Computed values

Ba2Cu3O6 (P2/m) / r²SCAN shifted to the HSE06 gap / refractive index at 589 nm (nearly perpendicular to the ab plane) 2.17 / refractive index at 589 nm (along b) 1.94 / refractive index at 589 nm (at 8° from a) 4.85